First-principles data

Formula & System & Theory & Remark & Result \\
\hline
defect-free O site near the all-amorphous interface of HfO$_2$ on InGa$_3$Zn$_2$O$_8$ & 4.0 Å into the amorphous InGa3Zn2O8 from interface 2, total charge +1, reaction: O-H → H on another O, sought towards the channel's middle & r2SCAN + transition-state theory with a kT/h prefactor & one path at one site in one model; may include a change elsewhere in the stack; the products have a lower arrangement; not checked against measurements & log10 of the ZPE-corrected reverse rate constant in s⁻¹ at 125 °C 10.0; log10 of the ZPE-corrected reverse rate constant in s⁻¹ at 400 °C 11.4 \\
gas-phase reaction AlH3(NMe3) → AlH3 + NMe3 & - & CCSD(T)//PBE0-D3(BJ) & - & BDE at 298 K 138.4 kJ mol⁻¹ \\
gaseous Zn(allyl)Cl & name: (allyl)chlorozinc & binary-encounter-Bethe (BEB) theory on Hartree-Fock orbitals with an ωB97M-V threshold & not checked against measurements & total electron ionization cross section at 70 eV 13.0 Å²; total electron ionization cross section at 100 eV 12.7 Å²; total electron ionization cross section at 200 eV 10.3 Å²; total electron ionization cross section at 500 eV 6.27 Å²; total electron ionization cross section at 1000 eV 3.91 Å² \\
gaseous IrMe3 & name: trimethyliridium & r2SCAN-D4//ωB97X-D3(BJ) & not checked against measurements & IE_v 7.40 eV; IE_ad 7.35 eV; adiabatic electron affinity 0.40 eV; anion vertical detachment energy 1.52 eV \\